First-principles data

We ran RPBE on rescaled r2SCAN geometries on diffusion of interstitial C in ZrSi2 [No. 63] (remark: not checked against measurements; the barrier within one plane is at rougher settings; one hop wasn't confirmed by a DFT saddle, so a barrier may be higher) and found that its classical (010) in-plane migration barrier (no ZPE) is 1.14 eV and its ZPE-corrected (010) in-plane migration barrier (ZPE from r2SCAN) is 1.10 eV.